Calculated properties

Q: What does a mean-field microkinetic model on rev-vdW-DF2 (worse than guessing on published processes) give for thermal ALD of Mo2N on Mo/N-terminated β-Mo2N(001) from MoF5, then NH3 (doses: 10 Pa for 2 s then 100 Pa for 10 s, with 5 s purges) (remark: this model missed its lab check; the model lacks some of a nitride's states, so a lack of growth may be false; growth from the precursor alone may be false; saturation is unsure, as dense layers rebuild the surface; no growth of Mo2N; that may be false, as this functional puts deposition too far uphill)?
A: The net Mo atom uptake per ALD cycle at 400 °C is 0.00 atoms/nm² and the net N atom uptake per ALD cycle at 400 °C is 0.00 atoms/nm².